Calculated properties

[HSE06 (partly with r2SCAN force constants) + T-matrix and Boltzmann transport] ZnInGaO4 in R3m, As on Zn's site, ordered model, charge +1, no free-carrier scattering, 1e20 defects/cm³, 300 K, relaxation-time approximation (remark: the same calculation in r2SCAN missed its lab check on dopants that give free carriers; the defect's scattering is probably a little low; the real, disordered material conducts heat much less well): phonon mean free path (below which 50% of the heat is carried) = 200 nm